Computed values

CrMnPt₂ [#47]; r²SCAN; G 105 GPa; E-modulus 265 GPa; Poisson's ratio ν 0.26; D_calc 14.2 g/cm3; bulk modulus −V(∂P/∂V) 187 GPa; universal elastic anisotropy index 0.39
lithium tetrahydroberyllate [#14]; r²SCAN; G 18.2 GPa; E-modulus 45.2 GPa; Poisson's ratio ν 0.24; D_calc 0.76 g/cm3; bulk modulus −V(∂P/∂V) 28.5 GPa; universal elastic anisotropy index 0.65
ZnSbN [Cm]; r²SCAN+rVV10; G 6.6 GPa; E-modulus 17.6 GPa; Poisson's ratio ν 0.33; D_calc 4.77 g/cm3; bulk modulus −V(∂P/∂V) 10.4 GPa; universal elastic anisotropy index 18
SrHCl₃ [#14]; r²SCAN; G 11.1 GPa; E-modulus 29.3 GPa; Poisson's ratio ν 0.32; D_calc 2.70 g/cm3; bulk modulus −V(∂P/∂V) 26.8 GPa; universal elastic anisotropy index 0.64
CaLa₃Sb₄ [#221]; r²SCAN+rVV10; G 20.8 GPa; E-modulus 55.1 GPa; Poisson's ratio ν 0.33; D_calc 5.71 g/cm3; bulk modulus −V(∂P/∂V) 52.5 GPa; universal elastic anisotropy index 3.8
Hf₅Zn₄In [#123]; r²SCAN; G 44.2 GPa; E-modulus 118 GPa; Poisson's ratio ν 0.34; D_calc 11.5 g/cm3; bulk modulus −V(∂P/∂V) 120 GPa; universal elastic anisotropy index 3.6
In2Sn2S3 [C2/c]; r²SCAN+rVV10; G 18.7 GPa; E-modulus 46.0 GPa; Poisson's ratio ν 0.23; D_calc 5.35 g/cm3; bulk modulus −V(∂P/∂V) 26.4 GPa; universal elastic anisotropy index 1.4
K₂Pb₂O₃ [#199]; r²SCAN; G 15.4 GPa; E-modulus 38.2 GPa; Poisson's ratio ν 0.24; D_calc 5.95 g/cm3; bulk modulus −V(∂P/∂V) 24.5 GPa; universal elastic anisotropy index 0.01 [experiment: density = 5.98 g/cm³ (cubic)]
LaPdAg2In4 [R-3m]; r²SCAN; G 21.6 GPa; E-modulus 59.0 GPa; Poisson's ratio ν 0.37; D_calc 8.49 g/cm3; bulk modulus −V(∂P/∂V) 70.7 GPa; universal elastic anisotropy index 3.0
Co6AlSi [P4/mmm]; r²SCAN; G 105 GPa; E-modulus 270 GPa; Poisson's ratio ν 0.28; D_calc 7.73 g/cm3; bulk modulus −V(∂P/∂V) 208 GPa; universal elastic anisotropy index 1.0
Sc3ZrBi2 [P-4m2]; r²SCAN; G 36.1 GPa; E-modulus 93.2 GPa; Poisson's ratio ν 0.29; D_calc 7.28 g/cm3; bulk modulus −V(∂P/∂V) 74.4 GPa; universal elastic anisotropy index 0.60
Mg₂CrTaO₆ [#11]; r²SCAN+U; G 107 GPa; E-modulus 271 GPa; Poisson's ratio ν 0.26; D_calc 6.15 g/cm3; bulk modulus −V(∂P/∂V) 190 GPa; universal elastic anisotropy index 0.15
Ni2CuGa2 [P4/mbm]; r²SCAN; G 48.1 GPa; E-modulus 131 GPa; Poisson's ratio ν 0.36; D_calc 8.58 g/cm3; bulk modulus −V(∂P/∂V) 159 GPa; universal elastic anisotropy index 1.4
Ti6CoSe2 [P-62m]; r²SCAN; G 83.3 GPa; E-modulus 210 GPa; Poisson's ratio ν 0.26; D_calc 6.04 g/cm3; bulk modulus −V(∂P/∂V) 146 GPa; universal elastic anisotropy index 0.03
Au₃Sn₂Te₂ [#12]; r²SCAN+rVV10; G 16.0 GPa; E-modulus 43.6 GPa; Poisson's ratio ν 0.36; D_calc 10.2 g/cm3; bulk modulus −V(∂P/∂V) 50.7 GPa; universal elastic anisotropy index 0.62
YRh₆Sb₄ [#187]; r²SCAN; G 49.5 GPa; E-modulus 135 GPa; Poisson's ratio ν 0.37; D_calc 9.97 g/cm3; bulk modulus −V(∂P/∂V) 168 GPa; universal elastic anisotropy index 0.01